Calculated properties

* Li2TiWO6 [R3], +1.2% uniaxial strain along [0001]: GGA-PBE mean transverse strain -0.275 %
* MgNaAs [P4/nmm], -0.75% axial strain in the [001] direction: GGA-PBE mean transverse strain 0.181 %
* Ga<sub>2</sub>Co<sub>6</sub>Mn<sub>3</sub>Ge [P-3m1], -4.5% axial strain in the [11-20] direction: GGA-PBE mean transverse strain 1.552 %
* B<sub>2</sub>NP [P3m1], -1% axial strain in the [1-100] direction: GGA-PBEsol mean transverse strain 0.133 %
* SnSi7C8 [R3m], -1.5% uniaxial strain along [0001]: GGA-PBE mean transverse strain 0.168 %
* TiZrGe<sub>2</sub> [R-3m], +1.6% axial strain in the [0001] direction: GGA-PBE mean transverse strain -0.673 %
* Mo<sub>2</sub>WN<sub>3</sub> [P-6m2], -2% axial strain in the [0001] direction: GGA-PBEsol mean transverse strain 0.589 %
* hexagonal Na<sub>3</sub>Sb [P6<sub>3</sub>/mmc], +3% axial strain in the [1-100] direction: GGA-PBEsol mean transverse strain -0.601 %
* GaInAg<sub>2</sub>S<sub>4</sub> [I-4], -1.6% axial strain in the [001] direction: GGA-PBE mean transverse strain 0.649 %
* SiGe [P-6m2], -1% uniaxial strain along [11-20]: GGA-PBEsol mean transverse strain 0.186 %
* ZnHgSSe [R3m], +2% axial strain in the [0001] direction: GGA-PBEsol mean transverse strain -0.603 %
* Cr4MnFeB4 [P4/m], -0.75% uniaxial strain along [001]: GGA-PBEsol mean transverse strain 0.213 %